Simulation summary

With r2SCAN, we obtain for Nb-doped MgZnO2 (Pmc2₁), 6.25% Nb_Zn, 1.3×10²¹ cm⁻³ (neutral dopants arranged periodically in an ordered alloy, fixed undoped r2SCAN cell, without spin-orbit interaction) (remark: not checked against measurements) a ΔE_VBM (doped minus undoped, host cores aligned) of -0.052 eV, a Bloch character retained by the valence band edge of 87 %, a Nb share of the VB edge of 0.1 %, a minority-minus-majority spin splitting of the valence band maximum (VBM) of 0.004 eV, a host-core-aligned shift of the conduction band minimum (CBM) with doping of -0.024 eV and a Bloch character retained by the conduction band edge of 96 %.